{"compound": "MoTiGdO6", "space_group": "No. 33", "method": "r²SCAN+U", "lowest optical vibration at Γ [cm⁻¹]": 62}
{"compound": "Zn2CdAg", "space_group": "No. 31", "method": "r²SCAN", "formation energy [eV per atom]": 0.00}
{"compound": "Ni3GeTe2", "space_group": "No. 194", "system": "(0001)-oriented surface, no spin", "method": "r²SCAN+rVV10", "work function [eV]": 4.41}
{"compound": "Li2Ni2H3", "space_group": "Cmmm", "method": "r²SCAN", "largest atomic moment [μB]": 0.38, "magnetisation [T]": 0.00, "size of the spin polarisation at Fermi level [%]": 0.00, "lead of parallel spins over the best other order [meV per magnetic atom]": -9.3}
{"compound": "Ir3Si2", "space_group": "No. 164", "method": "r²SCAN", "volume [Å³ per atom]": 14.1}
{"compound": "IrNiLa2O6", "space_group": "No. 14", "method": "r²SCAN+U", "bulk modulus [GPa]": 172}
{"compound": "MoV3N4", "space_group": "No. 187", "system": "(30-31)-oriented surface", "method": "r²SCAN", "surface energy [J/m²]": 2.93}
{"compound": "Al2SbAs", "space_group": "No. 115", "method": "HSE", "theoretical band gap [eV]": 1.33}